Simulation summary

According to revTPSS, orthorhombic NbNi (Pmma) (remark: doubtful: it includes the strain energy of another functional's geometry) has an enthalpy of formation of -0.15 eV/atom. When NbNi (phase not stated) is measured, the formation enthalpy is -45.2 kJ/mol.